r2SCAN meta-GGA gives an O atom (bonded to 2 In and 1 Ga; 3.68 Å from the defect) at an O vacancy holding one H (charge -1; as H on metal; the missing O was bonded to 2 In and 2 Zn; nearest metals In at 1.5 Å, In at 2.1 Å, Zn at 2.5 Å, Zn at 2.6 Å and Ga at 3.9 Å) in amorphous InGaZnO4 with a low mass density of 5.24 g cm⁻³ (remark: such values missed their lab check; a learned potential made the glass; metals trap two of the electrons, and in HSE06 such forms are almost never as stable as charge +1) an oxygen-17 quadrupolar coupling C_Q of 4.53 MHz and an asymmetry ηQ of the quadrupole coupling tensor of 0.61.